Computed values

## Cu$_5$Ni [C2/m]
PBEsol results
cell volume per atom: 11.1 A^3/atom

## Mg3Si2GeN6 [P31m]
PBEsol results
remark: doubtful
static k value: 10.2